Calculated properties

## interphase-boundary diffusion of Cl along the coincidence-matched Mo(110)/Ru(0001) interface, 15:16 coincidence cell, rotation angle 24.7°, Ru strained by 3% and 0.9%
DFT-PBEsol results
remark: the same calculation in r2SCAN missed its lab check; an idealized interface
segregation energy relative to the most stable site in bulk Mo (negative = favourable): -1.18 eV

## reaction Ru(CH2CHCH2)2(cod)* + O* → Ru(CH2CHCH2)(CH2CHCH)(cod)* + OH* on Ru(0001) precovered with 7.5 O per nm², 1.59 nm² cell, cod: 1,5-cyclooctadiene
harmonic transition-state theory on optB88-vdW//rev-vdW-DF2 results
remark: the same calculation in rev-vdW-DF2 missed its lab check on clean surfaces' barriers; may be too fast, as any rise to the separated fragments isn't counted
log10 of the forward rate constant in s⁻¹ at 200 °C, per site at unit coverages: -0.9
log10 of the forward rate constant in s⁻¹ at 300 °C, per site at unit coverages: 1.4
log10 of the forward rate constant in s⁻¹ at 400 °C, per site at unit coverages: 3.1

## bare MgO(100), intact adsorbed Si(OEt)4, coverage 0.71 per nm²
r²SCAN on r²SCAN+rVV10 geometries results
vacuum level with the adsorbate relative to that of the adsorbate-free surface: -0.35 eV

## aqueous equilibrium [Zn(H2PO4)2(H2O)3] + H2PO4⁻ ⇌ [Zn(H2PO4)3(H2O)3]⁻, ligand, in any protonation state: phosphate
r²SCAN-D4/SMD//B3LYP-D4 with 12 explicit outer waters results
remark: the same calculation in ωB97M-V/SMD missed its lab check; the method's mean absolute error on like measurements is 2.9 log units
decadic logarithm of the complexation constant at 25 °C: -3.3

## amorphous In-Ga-Zn-O (In:Ga:Zn = 1:4:1), Ga atom (bonded to 4 O; 3.30 Å from the defect) at interstitial H (charge -1; as a hydroxyl; nearest metals Ga at 2.4 Å, Zn at 2.4 Å, Ga at 2.5 Å, Ga at 2.5 Å and In at 2.8 Å)
HSE06 on r²SCAN geometries results
remark: such values missed their lab check; a learned potential made the glass; metals trap two of the electrons, and in HSE06 such forms are almost never as stable as charge +1
gallium-71 quadrupolar coupling C_Q: -13.2 MHz

## SiH(CH₃)₃ adsorbed on the Mo(110) surface precovered with 2.9 × 10^14 (CH₃)₃CN/cm², slab cell with a surface area of 1.75 nm²
rev-vdW-DF2 results
Bader net charge Q_ads: -0.02 e
Δφ on adsorption: 0.02 eV
highest harmonic vibrational frequency of the adsorbate: 3016 cm-1

## loss of one N(CH₃)₂ ligand from Al(N(CH₃)₂)2Cl* to form Al(N(CH₃)₂)Cl* and N(CH₃)₂* on aluminum-terminated NiAl(100)
RPBE//rev-vdW-DF2 results
remark: this method puts whole depositions too far uphill
energy change of the surface reaction, each species adsorbed on its own: -0.17 eV

## reaction Pt(CH3)3(Cp)* → Pt(CH2)(CH3)2(Cp)* + H* on Pt(111)
rev-vdW-DF2 results
C-H bond length in the transition state (breaking bond): 1.61 Å
imaginary frequency of the transition state (magnitude, rigid slab): 953 cm-1
net adsorbate charge at the transition state from Bader analysis: 0.35 e
ZPVE correction to the forward barrier height: -0.11 eV